When ScCuMnGe2 in I-4m2, No. 119 is calculated with DFT-r2SCAN (remark: without LO-TO splitting), the top zone-centre optical mode is 281 1/cm.
We ran DFT-HSE06 on MgAgBi in P4/nmm, No. 129 and found that its density of states within about 0.2 eV of the Fermi energy is 0.132 states/eV per atom, its Hill-averaged shear modulus G_H is 12.22 GPa, its VRH-averaged elastic modulus E is 34.01 GPa, its single-crystal elastic constant C11 is 88.18 GPa, its single-crystal elastic constant C12 is 19.42 GPa and its single-crystal elastic constant C13 is 45.68 GPa.
When RbKPb2S3 in Cm, No. 8 is calculated with DFT (LDA), the Hill-averaged shear modulus G_H is 10.78 GPa, the VRH-averaged elastic modulus E is 26.06 GPa, the highest Gamma-point phonon wavenumber of the calculated cell is 274.9 1/cm, the isotropic Poisson ratio (VRH) is 0.208, the speed of sound (longitudinal, polycrystalline) is 2.382 km/s and the transverse elastic wave velocity in the polycrystal is 1.445 km/s.
We ran GFN1-xTB (tight binding) on ordered InAs0.8Sb0.2 in I-4, No. 82 (+3.6% shear strain between [001] and [110]) and found that its lowest zone-centre optic mode frequency (negative when imaginary) is 23.14 1/cm.